Computed values

Crystal	Symmetry	System	Theory	Remark	Calculated VBM–CBM gap [eV]
Ag₅Pd₂	C2/c	(001) facet, 11.0 Å thin film	v2-sregTM	-	0.00
ZnCaO₂	Pnma	-	r²SCAN+D3(BJ)-ATM	-	2.67
CrW	Imma	(001) facet, 4.3 Å thin film	HISS+SOC	-	0.00
HgPb₂S₂I₂	C2/m	-	HSE06 hybrid DFT	-	2.94
BaLi₂SiTe₄	I-42m	(100) facet, 3.7 Å thin film	HSE06 hybrid DFT	-	2.39
AgAu₂	Pnma	-	HSE06 hybrid DFT	-	0.00
CaSr₄Ba₇	P-3m1	(10-10) facet, 17.5 Å thin film	HSE03	-	0.00
GaZnNb	P4/nmm	(100) facet, 9.2 Å thin film	v2-sregTM	-	0.00
AuNb₄	C2/m	-	HSE06 hybrid DFT	-	0.00
Al₆Zn₆Y₂Gd	Fmmm	-	DFT (PBEsol)	-	0.00
Ti₂NbTe₆	C2/m	free-standing 2D crystal, 2-layer-thick film	r²SCAN+D3(BJ)	-	0.00
CTa₂	-	(11-20)-oriented slab, thickness: approx. 8 Å	r2SCAN meta-GGA	-	0.00
ZnCuAs	F-43m	(110) facet, 4.1 Å thin film	HSE06 hybrid DFT	-	0.83
FeCr₃B₂	Fmm2	-	r2SCAN meta-GGA	doubtful	0.00
AsSeBr	P2₁/m	-	r²SCAN+D3(BJ)	-	1.23
GaAl₂In₃N₅As	Cm	-	BLYP	-	0.00